DFT results

Within HISS, H_i near the a-HfO2/a-InGaZn4O7 interface (2.7 Å deep in the amorphous HfO2 measured from interface #1, number of bonds: 1 to O for charge +1 e, 1 to Ga and 1 to Zn for charge -1 e) (remark: one site in one model; shallow levels aren't counted) is found to have an only stable charge state within the gap of amorphous InGaZn4O7 of 1 e.